Calculated properties

Ru at the Σ3 (111)[1-10] symmetric tilt grain boundary (coherent twin) in fcc Rh, 1.33 solute atoms per nm² | RPBE (remark: the same calculation in r2SCAN missed its lab check; the solute's site lies off the boundary plane) | strongest-binding-site segregation energy, relative to the most stable site in bulk Rh (negative if bound) -0.02 eV
In diffusion along the coincidence interface of Rh(111) with O-terminated α-quartz SiO2(0001), matched at 13:4 surface cells, rotated by 13.9°, SiO2 strained by -1.5% and -1.5% | PBEsol (remark: the same calculation in r2SCAN missed its lab check; an idealized interface; metastable, as the host can rebuild around the defect) | solute segregation energy from the preferred site in bulk rhodium (negative for binding) -1.36 eV
P migration along the Ti-terminated Rh(111)/TiN(111) coincidence interface, coincidence-site match of 16:13 surface cells, θ = 13.9°, TiN strain -0.4%, -0.4% | r2SCAN (remark: this method missed its lab check; an idealized interface; may depend on the cell's width) | solute segregation energy from the preferred site in bulk rhodium (negative for binding) -0.63 eV
Ru diffusion along the coincidence interface of Rh(111) with Al-terminated α-Al2O3(0001), matched at 3:1 surface cells, rotated by 30°, Al2O3 strained by -2.2% and -2.2% | RPBE (remark: the same calculation in r2SCAN missed its lab check; an idealized interface; not relaxed in its magnetic state; the cell's two interfaces act on each other across the thin layer) | solute segregation energy from the preferred site in bulk rhodium (negative for binding) -0.10 eV
Sn diffusion along the coincidence interface of Rh(111) with Si-terminated 3C-SiC(111), matched at 4:3 surface cells, rotated by 30°, SiC strained by 0.7% and 0.7% | r2SCAN (remark: this method missed its lab check; an idealized interface) | solute segregation energy from the preferred site in bulk rhodium (negative for binding) -0.12 eV